crystal	symmetry	case	observed	theory	remark	surface formation energy [J/m^2]
beta-copper aluminum oxide	-	(100)-oriented surface, 10.4 Å slab	-	MACE-MPA-0 (machine-learned potential)	-	0.81
Al2Cu	P2/m	(001)-oriented surface, 6.5 Å slab	-	MACE-MPA-0 (machine-learned potential)	-	0.90
K2PbPCl	Cmmm	(100) surface, 13.1 Å film	-	r2SCAN	-	0.10
CuGaSSe	Cc	(010) surface, 15.4 Å film	-	LDA	doubtful: it includes the strain energy of another functional's geometry	0.60
TiTaSi4	P2_1/m	(010)-oriented surface, 7.2 Å slab	-	rSCAN	doubtful: it includes the strain energy of another functional's geometry	1.49
magnesium germanium nitride	P3m1	(11-20)-oriented surface, 4.8 Å slab	-	PET-MAD-S 1.6 (machine-learned potential)	-	1.45
Ta2NbGe6	C222	(001) surface, 20.4 Å film	-	PBE	-	1.72
Zn3S2Se	P3m1	(11-20) surface, 7.7 Å film	-	PET-OMat-S (machine-learned potential)	-	0.35
NbMoN2	P-6m2	(11-20)-oriented surface, 4.4 Å slab	-	PET-MAD-S 1.6 (machine-learned potential)	-	1.94
delta-Pd2Al3	P-3m1	(0001) surface, 5.2 Å film	-	SevenNet-0 (machine-learned potential)	-	1.24
hcp cadmium	-	(0001)-oriented surface, 7.9 Å slab	Cd (phase not stated): mean surface energy = 0.67 J/m² (573 K)	RPBE	-	0.12
W2Mo	Cmme	(110)-oriented surface, 3.8 Å slab	-	PBE	doubtful: it includes the strain energy of another functional's geometry	3.26
hexagonal chromium disilicide	-	(0001)-oriented surface, 8.4 Å slab	-	LAK	doubtful: it includes the strain energy of another functional's geometry	1.92
Cr2AsSb	Pmn2_1	(100)-oriented surface, 3.6 Å slab	-	PET-OMat-S (machine-learned potential)	-	0.61
WCu	Cmme	(010)-oriented surface, 8.2 Å slab	-	EAM (force field)	-	1.86
B2 ScAg	-	(110)-oriented surface, 14.6 Å slab	-	MACE-MPA-0 (machine-learned potential)	-	1.05
NiAs-type CrTe	P63/mmc	(11-20) surface, 6.0 Å film	-	PBE	doubtful: it includes the strain energy of another functional's geometry	0.51
Cu2As	P4/nmm	(100)-oriented surface, 5.6 Å slab	-	r²SCAN+rVV10	doubtful: it includes the strain energy of another functional's geometry	1.16
Ti3NbN4	P4/mmm	(110) surface, 6.5 Å film	-	PBEsol	doubtful: it includes the strain energy of another functional's geometry	1.60
WTiO4	I-4m2	(100)-oriented surface, 7.9 Å slab	-	PBE	-	0.79
BeZnO2	P3m1	(11-20)-oriented surface, 4.5 Å slab	-	SevenNet-l3i5 (machine-learned potential)	-	0.69
eta-AuSn4	Ccce	(001)-oriented surface, 13.0 Å slab	-	r2SCAN	-	0.46
face-centered cubic cobalt	-	(111)-oriented surface, 14.2 Å slab	Co (Fm-3m): mean surface energy = 2.282 J/m² (high temperature, near melting point)	MEAM (force field)	-	2.09
Sc4AlN5	C2/m	(100)-oriented surface, 13.5 Å slab	-	PBEsol	-	3.59